Simulation summary

Within DFT-HSE06, the Fe₄Co₃PtNi₂ (010) surface in Amm2, No. 38 (5.4 Å thick layer) is found to have a highest spin moment of any atom of 3.433 μ_B. Within r2SCAN+rVV10, a freestanding sheet of MnTa₂F₁₂ in P1̄, No. 2 (2-layer) is found to have a highest spin moment of any atom of 4.422 μ_B. When NaCrSe2 (R-3m) is measured, the ordered moment is 2.3 μB (for Cr, neutron diffraction). Within TASK, NaCrSe₂ in P3̄m1, No. 164 is found to have a highest spin moment of any atom of 3.490 μ_B. Within SOGGA, a slab model of the (100) surface of MnGe₄Se₅ (~9 Å thick) is found to have a highest spin moment of any atom of 4.206 μ_B. K₂PuCl₆ in C2/m, No. 12 was studied in DFT-HSE06, where its highest spin moment of any atom equals 4.246 μ_B. The (10-10) surface of Rb2MnHgCl6 in R-3 (8.4 Å film) was studied in DFT-PBEsol (remark: not the ground state), where its highest spin moment of any atom equals 4.268 μ_B. The (10-10) surface of Rb2PuCl6 in P-3m1 (18.8 Å film) was studied in DFT-r2SCAN, where its highest spin moment of any atom equals 4.099 μ_B. An As dopant on a S site (As_S) in CsAcS₂ in R3̄m, No. 166 (1 of 14 replaced) was studied in DFT-r2SCAN (remark: doubtful), where its highest spin moment of any atom equals 0.629 μ_B.